With r2SCAN meta-GGA, we obtain for neutral interstitial H in GeC7 (P-43m) (64-atom cell, Ge-rich) (remark: doubtful: it includes the strain energy of another functional's geometry) a formation energy of 2.07 eV. Calculations on a neutral Sb monovacancy (next to 3 Ga and 1 In) in InGa2Sb3 (P3m1) (24-atom cell, from the pure elements) with PET-OMAD-S+D3(BJ) (machine-learned potential) yield a formation energy of 2.33 eV. Calculations on a neutral Nb monovacancy in C15 NbCo2 (24-atom cell, Nb-rich) with DFT (PBE) yield a formation energy of 2.26 eV. With DFT (PBE), we obtain for a neutral In-on-Sb antisite in In4P2AsSb (Amm2) (32-atom cell, from the pure elements) a formation energy of 1.31 eV. Calculations on neutral Ag on the Y site in YAg4In (F-43m) (24-atom cell, from the pure elements) with DFT-LDA (remark: doubtful) yield a formation energy of 2.50 eV. With DFT-LDA, we obtain for a neutral Zr monovacancy in reidite (ZrSiO4) (24-atom cell, from the pure elements) (remark: doubtful: it includes the strain energy of another functional's geometry) a formation energy of 17.75 eV. With SevenNet-0 (machine-learned potential), we obtain for neutral interstitial F in Hf3ZrO8 (P-4m2) (48-atom cell, from the pure elements) a formation energy of -0.43 eV. Calculations on a neutral Cu vacancy in Mo2CuAl5 (P4/mmm) (32-atom cell, from the pure elements) with MACE-MPA-0 (machine-learned potential) yield a formation energy of 1.42 eV. With DFT (PBE), we obtain for a neutral W monovacancy (next to 2 Ge and 8 Si) in W2GeSi3 (Amm2) (36-atom cell, from the pure elements) a formation energy of 2.53 eV. With DFT (PBEsol), we obtain for a neutral Cd monovacancy in a sheet of Cd2HgCl6 (27-atom cell, from the pure elements) (remark: doubtful: it includes the strain energy of another functional's geometry) a formation energy of 5.18 eV. Calculations on a neutral O monovacancy in AlInO3 (R3c) (40-atom cell, from the pure elements) with DFT-LDA yield a formation energy of 5.27 eV. With WC, we obtain for a neutral Fe monovacancy in MgGeFe4O8 (F-43m) (28-atom cell, from the pure elements) (remark: doubtful: it includes the strain energy of another functional's geometry) a formation energy of 2.03 eV. Calculations on a neutral B interstitial in Hf2Mo2C3 (R3m) (28-atom cell, from the pure elements) with DFT (PBE) yield a formation energy of 0.39 eV. With PET-OMat-S+D3(BJ) (machine-learned potential), we obtain for neutral Ge on the Si site (site 3 of 4) in GeSi2N4 (Pm) (28-atom cell, from the pure elements) a formation energy of 2.38 eV. With DFT-LDA, we obtain for the neutral N self-interstitial in Mo2CrN3 (P-6m2) (24-atom cell, from the pure elements) (remark: doubtful: it includes the strain energy of another functional's geometry) a formation energy of 3.28 eV. Calculations on the neutral Al self-interstitial in InAlAsSb (Pmm2) (32-atom cell, from the pure elements) with PBE+D3(BJ) (remark: doubtful: it includes the strain energy of another functional's geometry) yield a formation energy of 2.17 eV.